Computed values

With harmonic transition-state theory on optB88-vdW//rev-vdW-DF2, we obtain for the reaction Rh(EtCp)(cod)* → Rh(EtCp)* + cod* on Rh(211) precovered with 1.1 (EtCp) per nm² (1.78 nm² cell, cod: 1,5-cyclooctadiene) (remark: the same calculation in rev-vdW-DF2 missed its lab check on clean surfaces' barriers; an adsorbate's ring lies on the surface, and has nearly left its metal; DFT didn't follow the whole path; may be too fast, as any rise to the separated fragments isn't counted) a log10 of the forward rate constant in s⁻¹ at 200 °C of 9.1, a log10 of the forward rate constant in s⁻¹ at 300 °C of 9.5 and a log10 of the forward rate constant in s⁻¹ at 400 °C of 9.9.
Calculations on the reaction Ir(C2H4)2(Cp)* → Ir(C2H4)(Cp)* + C2H4* on Ir(111) precovered with 5.0 O per nm² (1.61 nm² surface supercell) with harmonic transition-state theory on optB88-vdW//rev-vdW-DF2 (remark: the same calculation in rev-vdW-DF2 missed its lab check on clean surfaces' barriers; may be too fast, as any rise to the separated fragments isn't counted) yield a log10 of the forward rate constant in s⁻¹ at 200 °C of 1.0, a log10 of the forward rate constant in s⁻¹ at 300 °C of 3.4 and a log10 of the forward rate constant in s⁻¹ at 400 °C of 5.1.
With harmonic transition-state theory on r²SCAN+rVV10//rev-vdW-DF2, we obtain for the reaction Co(tmeda)Cl2* → Co(CH3N(CH2)CH2CH2N(CH3)CH3)Cl2* + H* on Co/Si-terminated CoSi(100) precovered with 10.2 H per nm² (1.56 nm² cell, tmeda: tetramethylethylenediamine) (remark: the same calculation in rev-vdW-DF2 missed its lab check on clean surfaces' barriers; the slab's lower magnetic state isn't used; may be too fast, as any rise to the separated fragments isn't counted) a log10 of the forward rate constant in s⁻¹ at 200 °C of -4.5, a log10 of the forward rate constant in s⁻¹ at 300 °C of -1.4, a log10 of the forward rate constant in s⁻¹ at 400 °C of 0.8 and a common logarithm of the reaction probability per surface collision from the gas phase at 300 °C, layer blocking not included of -16.3.
Calculations on MoO2Cl2* → MoOCl2* + O* on Mo(321) precovered with 7.2 CH3/nm² (1.11 nm² surface supercell) with harmonic transition-state theory on r²SCAN+rVV10//rev-vdW-DF2 (remark: the same calculation in rev-vdW-DF2 missed its lab check on clean surfaces' barriers; the layer rearranges into a higher form than its reference, and a lower one may exist; the saddle has no imaginary mode on a rigid slab; the search may have missed a lower arrangement of the layer; may be too fast, as any rise to the separated fragments isn't counted) yield a log10 of the forward rate constant in s⁻¹ at 200 °C of 8.1, a log10 of the forward rate constant in s⁻¹ at 300 °C of 8.9 and a log10 of the forward rate constant in s⁻¹ at 400 °C of 9.5.
Calculations on the reaction Ru(dmpd)2* → Ru(CH3C(CH)CHC(CH2)CH3)(dmpd)* + H* on Ru(10-15) precovered with 5.9 NH per nm² (1.69 nm² cell, dmpd: 2,4-dimethylpentadienyl) with harmonic transition-state theory on RPBE//rev-vdW-DF2 (remark: the layer rearranges into a higher form than its reference, and a lower one may exist; the search may have missed a lower arrangement of the layer; may be too fast, as any rise to the separated fragments isn't counted; the reactant is unbound in this method, so this means little) yield a log10 of the forward rate constant in s⁻¹ at 200 °C of 10.0, a log10 of the forward rate constant in s⁻¹ at 300 °C of 10.5 and a log10 of the forward rate constant in s⁻¹ at 400 °C of 10.8.
Calculations on SiHI3* → SiHI2* + I* on the Mo/Si-terminated (110) surface of tetragonal MoSi2 with harmonic transition-state theory on RPBE//rev-vdW-DF2 (remark: it probably has a faster way to split; further bonds break past the saddle) yield a log10 of the forward rate constant in s⁻¹ at 200 °C of 9.5, a log10 of the forward rate constant in s⁻¹ at 300 °C of 10.0, a log10 of the forward rate constant in s⁻¹ at 400 °C of 10.4, a log₁₀(k_−1/s⁻¹), reverse step, per site with θ = 1 for each reacting adsorbate, T = 300 °C of 4.1 and a log10 of the reactive sticking probability at 300 °C of 0.0.
With harmonic transition-state theory on optB88-vdW//rev-vdW-DF2, we obtain for the reaction AlH2(acac)* → AlH2* + acac* on Al/Cu-terminated η2-CuAl(001) (axes b < c < a) (acac: acetylacetonate) (remark: the same calculation in rev-vdW-DF2 missed its lab check on barriers; no saddle was found on the path) a log10 of the forward rate constant in s⁻¹ at 200 °C of 0.6, a log10 of the forward rate constant in s⁻¹ at 300 °C of 3.5, a log10 of the forward rate constant in s⁻¹ at 400 °C of 5.4, a log₁₀(k_−1/s⁻¹), reverse step, per site with θ = 1 for each reacting adsorbate, T = 300 °C of 9.9 and a log10 of the reactive sticking probability at 300 °C of 0.0.
With harmonic transition-state theory on optB88-vdW//rev-vdW-DF2, we obtain for CCC(a) → C2(a) + C(a), CoSi2(110), Co/Si termination (remark: the same calculation in rev-vdW-DF2 missed its lab check on barriers) a log10 of the forward rate constant in s⁻¹ at 200 °C of -5.8, a log10 of the forward rate constant in s⁻¹ at 300 °C of -2.5, a log10 of the forward rate constant in s⁻¹ at 400 °C of -0.2 and a log₁₀(k_−1/s⁻¹), reverse step, per site with θ = 1 for each reacting adsorbate, T = 300 °C of 1.9.